{"compound": "Si2CGe", "space_group": "P3m1", "system": "(11-20) surface, 5.1 Å film", "method": "GGA-PBEsol", "γ_surf [J/m²]": 0.72}